{"formula": "β-vanadium(V) oxide(10-2) surface", "case": "top layer half a plane of O, then O (out of VO), O, V, V (out of VO), half a plane of O and O, from the bulk band edges", "xc": "r2SCAN+rVV10", "electron affinity [eV]": 7.38, "observed": "V2O5 (Pmmn): electron affinity = 6.46 eV"}
{"formula": "Br10 O4 Pb9(100) surface", "sg": "P4/n, #85", "case": "top layer Br, then Br and Pb, from the bulk band edges", "xc": "HSE06", "electron affinity [eV]": 3.07}
{"formula": "magnesium cyanamide(11-20) surface", "sg": "R-3m, #166", "case": "top layer MgCN2, then MgCN2, from the bulk band edges", "xc": "HSE06", "electron affinity [eV]": 0.97}
{"formula": "Sc2GeS4", "sg": "Pnma", "case": "(100) surface, ending in S over Ge, from the bulk band edges", "xc": "r2SCAN", "electron affinity [eV]": 4.03}